With binary-encounter-Bethe (BEB) theory on G0W0 levels//ωB97X-D3(BJ), we obtain for gaseous AsF3 (name: arsenic trifluoride) (remark: not checked against measurements) a Maxwellian EII rate coefficient at kT_e = 2 eV of 2.3e-17 m³/s, a Maxwellian EII rate coefficient at kT_e = 3 eV of 3.5e-16 m³/s, a Maxwellian EII rate coefficient at kT_e = 5 eV of 3.8e-15 m³/s and a Maxwellian EII rate coefficient at kT_e = 10 eV of 2.9e-14 m³/s.
With binary-encounter-Bethe (BEB) theory on G0W0 levels//ωB97X-D3(BJ), we obtain for gaseous TaBr2 (name: tantalum dibromide) (remark: not checked against measurements; a ground state's spin is unsure) a Maxwellian EII rate coefficient at kT_e = 2 eV of 8.6e-16 m³/s, a Maxwellian EII rate coefficient at kT_e = 3 eV of 5.6e-15 m³/s, a Maxwellian EII rate coefficient at kT_e = 5 eV of 3e-14 m³/s and a Maxwellian EII rate coefficient at kT_e = 10 eV of 1.3e-13 m³/s.
Calculations on gaseous V(OH)3 (name: trihydroxovanadium) with binary-encounter-Bethe (BEB) theory on G0W0 levels//ωB97X-D3(BJ) (remark: not checked against measurements) yield a Maxwellian EII rate coefficient at kT_e = 2 eV of 2.3e-16 m³/s, a Maxwellian EII rate coefficient at kT_e = 3 eV of 1.9e-15 m³/s, a Maxwellian EII rate coefficient at kT_e = 5 eV of 1.2e-14 m³/s and a Maxwellian EII rate coefficient at kT_e = 10 eV of 6.6e-14 m³/s.
Calculations on gaseous HSCH2CH2SH (name: 1,2-ethanedithiol) with binary-encounter-Bethe (BEB) theory on G0W0 levels//ωB97X-D3(BJ) (remark: not checked against measurements) yield a Maxwellian EII rate coefficient at kT_e = 2 eV of 5e-16 m³/s, a Maxwellian EII rate coefficient at kT_e = 3 eV of 3.7e-15 m³/s, a Maxwellian EII rate coefficient at kT_e = 5 eV of 2.2e-14 m³/s and a Maxwellian EII rate coefficient at kT_e = 10 eV of 1.1e-13 m³/s.
Calculations on gaseous Mo(cod)(CO)4 (name: tetracarbonyl(1,5-cyclooctadiene)molybdenum) with binary-encounter-Bethe (BEB) theory on G0W0 levels//ωB97X-D3(BJ) (remark: not checked against measurements) yield a Maxwellian EII rate coefficient at kT_e = 2 eV of 1.9e-15 m³/s, a Maxwellian EII rate coefficient at kT_e = 3 eV of 1.1e-14 m³/s, a Maxwellian EII rate coefficient at kT_e = 5 eV of 5.9e-14 m³/s and a Maxwellian EII rate coefficient at kT_e = 10 eV of 2.8e-13 m³/s.
Calculations on gaseous Ti(OH) (name: hydroxotitanium) with binary-encounter-Bethe (BEB) theory on G0W0 levels//ωB97X-D3(BJ) (remark: not checked against measurements; a ground state's spin is unsure) yield a Maxwellian EII rate coefficient at kT_e = 2 eV of 1.3e-15 m³/s, a Maxwellian EII rate coefficient at kT_e = 3 eV of 5.7e-15 m³/s, a Maxwellian EII rate coefficient at kT_e = 5 eV of 2.2e-14 m³/s and a Maxwellian EII rate coefficient at kT_e = 10 eV of 7.3e-14 m³/s.
With binary-encounter-Bethe (BEB) theory on G0W0 levels//ωB97X-D3(BJ), we obtain for gaseous CH2tBu (name: neopentyl radical) (remark: not checked against measurements) a Maxwellian EII rate coefficient at kT_e = 2 eV of 3.2e-16 m³/s, a Maxwellian EII rate coefficient at kT_e = 3 eV of 2.6e-15 m³/s, a Maxwellian EII rate coefficient at kT_e = 5 eV of 1.8e-14 m³/s and a Maxwellian EII rate coefficient at kT_e = 10 eV of 9.9e-14 m³/s.
With binary-encounter-Bethe (BEB) theory on G0W0 levels//ωB97X-D3(BJ), we obtain for gaseous SiH(NCO) (name: hydrido(isocyanato)silicon) (remark: not checked against measurements) a Maxwellian EII rate coefficient at kT_e = 2 eV of 2.8e-16 m³/s, a Maxwellian EII rate coefficient at kT_e = 3 eV of 2e-15 m³/s, a Maxwellian EII rate coefficient at kT_e = 5 eV of 1.2e-14 m³/s and a Maxwellian EII rate coefficient at kT_e = 10 eV of 6e-14 m³/s.
With binary-encounter-Bethe (BEB) theory on G0W0 levels//ωB97X-D3(BJ), we obtain for gaseous P(vinyl)2 (name: divinylphosphorus) (remark: not checked against measurements) a Maxwellian EII rate coefficient at kT_e = 2 eV of 6.8e-16 m³/s, a Maxwellian EII rate coefficient at kT_e = 3 eV of 4.4e-15 m³/s, a Maxwellian EII rate coefficient at kT_e = 5 eV of 2.4e-14 m³/s and a Maxwellian EII rate coefficient at kT_e = 10 eV of 1.1e-13 m³/s.
With binary-encounter-Bethe (BEB) theory on G0W0 levels//ωB97X-D3(BJ), we obtain for gaseous RhCl(NH2) (name: amidochlororhodium) (remark: not checked against measurements; a ground state's spin is unsure) a Maxwellian EII rate coefficient at kT_e = 2 eV of 5.5e-16 m³/s, a Maxwellian EII rate coefficient at kT_e = 3 eV of 3.9e-15 m³/s, a Maxwellian EII rate coefficient at kT_e = 5 eV of 2.2e-14 m³/s and a Maxwellian EII rate coefficient at kT_e = 10 eV of 1e-13 m³/s.
With binary-encounter-Bethe (BEB) theory on G0W0 levels//ωB97X-D3(BJ), we obtain for gaseous Si(OH)2(OMe) (name: dihydroxo(methoxo)silicon) (remark: not checked against measurements) a Maxwellian EII rate coefficient at kT_e = 2 eV of 2.8e-16 m³/s, a Maxwellian EII rate coefficient at kT_e = 3 eV of 2.1e-15 m³/s, a Maxwellian EII rate coefficient at kT_e = 5 eV of 1.3e-14 m³/s and a Maxwellian EII rate coefficient at kT_e = 10 eV of 7.3e-14 m³/s.
Calculations on gaseous Mn(OH)2 (name: dihydroxomanganese) with binary-encounter-Bethe (BEB) theory on G0W0 levels//ωB97X-D3(BJ) (remark: not checked against measurements) yield a Maxwellian EII rate coefficient at kT_e = 2 eV of 1.7e-16 m³/s, a Maxwellian EII rate coefficient at kT_e = 3 eV of 1.5e-15 m³/s, a Maxwellian EII rate coefficient at kT_e = 5 eV of 1e-14 m³/s and a Maxwellian EII rate coefficient at kT_e = 10 eV of 5.2e-14 m³/s.